Simulation summary

Formula; Symmetry; Functional; Result
tetragonal Mn2Au6Zn; #136; r2SCAN + SOC; "anisotropy constant K 0.98 MJ/m³; magnetocrystalline anisotropy energy 0.45 meV per magnetic atom; magnetocrystalline anisotropy field μ₀H_A 3.6 T; κ (magnetic hardness) 1.61; theoretical (BH)_max 94 kJ/m³"
orthorhombic Ti3FeN; #63; r2SCAN + SOC; "anisotropy constant K 0.10 MJ/m³; magnetocrystalline anisotropy energy 0.041 meV per magnetic atom"
rhombohedral InVF6; #148; r2SCAN + SOC; "anisotropy constant K -0.21 MJ/m³; magnetocrystalline anisotropy energy -0.14 meV per magnetic atom"
tetragonal Fe14ZnAl; #123; r2SCAN + SOC; "anisotropy constant K 0.14 MJ/m³; magnetocrystalline anisotropy energy 0.012 meV per magnetic atom; magnetocrystalline anisotropy field μ₀H_A 0.16 T; κ (magnetic hardness) 0.19; theoretical (BH)_max 259 kJ/m³"
tetragonal Ni2RhPt3; #123; r2SCAN + SOC; "anisotropy constant K 2.93 MJ/m³; magnetocrystalline anisotropy energy 0.50 meV per magnetic atom; magnetocrystalline anisotropy field μ₀H_A 13 T; κ (magnetic hardness) 3.38; theoretical (BH)_max 64 kJ/m³"
orthorhombic Ni3Pt3Al2; #47; r2SCAN + SOC; "anisotropy constant K 0.33 MJ/m³; magnetocrystalline anisotropy energy 0.072 meV per magnetic atom; magnetocrystalline anisotropy field μ₀H_A 4.2 T; κ (magnetic hardness) 3.23; theoretical (BH)_max 8 kJ/m³"
orthorhombic V3Ni2Ir3; #71; r2SCAN + SOC; "anisotropy constant K 0.011 MJ/m³; magnetocrystalline anisotropy energy 0.0024 meV per magnetic atom"
tetragonal V3Rh2Pt; #123; r2SCAN + SOC; "anisotropy constant K 0.34 MJ/m³; magnetocrystalline anisotropy energy 0.087 meV per magnetic atom"
cubic ScZrFe2; #225; r2SCAN + SOC; "anisotropy constant K 0.40 MJ/m³; magnetocrystalline anisotropy energy 0.082 meV per magnetic atom"
tetragonal V2CoPt; #123; r2SCAN + SOC; "anisotropy constant K 0.032 MJ/m³; magnetocrystalline anisotropy energy 0.0034 meV per magnetic atom"
tetragonal Mn2Pd9As; #123; r2SCAN + SOC; "anisotropy constant K -0.22 MJ/m³; magnetocrystalline anisotropy energy -0.12 meV per magnetic atom"
monoclinic CrSbS4; #12; r2SCAN + SOC; "anisotropy constant K 0.0074 MJ/m³; magnetocrystalline anisotropy energy 0.0059 meV per magnetic atom"
tetragonal MgTi2V; #123; r2SCAN + SOC; "anisotropy constant K -0.049 MJ/m³; magnetocrystalline anisotropy energy -0.022 meV per magnetic atom"
Sc3Co2Al; P4/mmm; r2SCAN + SOC; "anisotropy constant K -0.040 MJ/m³; magnetocrystalline anisotropy energy -0.013 meV per magnetic atom"
orthorhombic SrCo2GaN; #63; r2SCAN + SOC; "anisotropy constant K 0.60 MJ/m³; magnetocrystalline anisotropy energy 0.14 meV per magnetic atom"
tetragonal MnPtAu2; #139; r2SCAN + SOC; "anisotropy constant K -0.62 MJ/m³; magnetocrystalline anisotropy energy -0.25 meV per magnetic atom"